Simulation summary

Ta4Cu3 in P6/mmm by r2SCAN => permittivity at 633 nm (ε1) -1.9, permittivity at 633 nm (ε2) 17
Ti3Si2 in P4/mbm by r2SCAN => colour CIELAB (L*) 75, colour CIELAB (a*) 3, colour CIELAB (b*) 1, colour CIELAB (C*) 3
Ca2MnO3 in Immm by HSE06 => computed band gap 4.2 eV
Cs2CaCuCl6 in I4/mmm by r2SCAN+rVV10 => volume 27 Å³/atom
Ba3MnPu2O9 in P-3m1 by r2SCAN+U => hole mass (in the ab plane) 4.8 m_e
Na3AgSn2O6 in C2/m by r2SCAN => electron density of states mass 0.32 m_e, effective density of conduction states at 300 K 4.5e+18 per cm³, distance to the next conduction band 4.05 eV, hole mass 9.1 m_e, hole density of states mass 12 m_e, effective density of valence states at 300 K 1.1e+21 per cm³
K2SbCl3F2 in P212121 by r2SCAN => shear modulus 8.0 GPa, Young's modulus 20.7 GPa, Poisson ratio 0.30, density 2.86 g/cm³, hydrostatic bulk modulus 16.9 GPa, universal anisotropy index 0.50
La2Pd2Cu in C2/m by r2SCAN => plasma frequency 2.91 eV, rms Fermi velocity 3.55 ×10⁵ m/s, resistivity times mean free path 22.1 ×10⁻¹⁶ Ω m², lowest plasma frequency 2.24 eV, highest plasma frequency 3.21 eV, resistivity times mean free path along best axis 18.6 ×10⁻¹⁶ Ω m²